DFT results

Compound; Symmetry; Theory; Net magnetic moment [μB per atom]
CuFeSeTe; Pmm2; HSE03; 0.00